Simulation summary

formula; symmetry; case; method; strain-induced change in total energy [meV per atom]; mean biaxial stress (tension positive) [GPa]
CsTaS3; No. 186; -2% biaxial strain in the (0001) plane; r²SCAN; 3.547; -0.956